MACE-MPA-0 (machine-learned potential) run on tetragonal CdLa2O2PdSb2 (P-4m2) finished: average volume per atom = 22 Å³ per atom
r2SCAN run on orthorhombic FeTe5 (Cmmm) finished: total magnetic moment per atom = 0.6 μ_B/atom
PBEsol run on rhombohedral Hg2STe4Zn3 (R3m) finished: formation energy from the elements = -0.3 eV atom⁻¹
rVV10 run on C2H4N2Se2 (P21/c) finished: electron effective mass m* = 1.10 mₑ
r2SCAN run on rhombohedral Ge3Ru2 (R-3c) finished: theoretical bandgap energy = 0.3 eV; vs measured: Ge3Ru2 (high-temperature, P-4c2): band gap 0.34 eV (thermal gap)
SevenNet-l3i5 (machine-learned potential) run on monoclinic In2O7Ti2 (C2/m), +1% biaxial strain in the (001) plane finished: energy difference ΔE with respect to the unstrained lattice = 1.510 meV per atom, mean biaxial stress (tension positive) = 1.692 GPa
HSE06 run on HgZn3SSe3 (Cm) finished: theoretical bandgap energy = 1.6 eV
HSE06 run on tetragonal MnNb4 (I4/m), on the lattice of V4Mn finished: theoretical bandgap energy = 0.0 eV